wurtzite Al0.67Sc0.33N alloyed with Y at 16.7% of the cation sites, (0001) film at +3% biaxial strain, one quasi-random Al24Sc16Y8N48 cell
functional: DFT-LDA
remark: the same calculation in r2SCAN+rVV10 missed its lab check
optical dielectric constant normal to the c-axis: 6.01
electronic contribution-only relative permittivity ε_∞,33, 3 ∥ c: 6.57